* Ru(EtCp)(dmpd) adsorbed on Ru(10-15) precovered with 5.9 CO per nm², 1.69 nm² cell, dmpd: 2,4-dimethylpentadienyl: rev-vdW-DF2 d_min(Ru_ads-Ru_surf) 2.63 Å, shortest C-Ru distance (adsorbate C, surface Ru) 2.13 Å, shortest H-Ru distance (adsorbate H, surface Ru) 1.88 Å, r_max(C–C), adsorbate-internal bonds 1.54 Å, maximum Ru–C bond distance in the adsorbate 2.41 Å, d(C–H) in the adsorbate 1.17 Å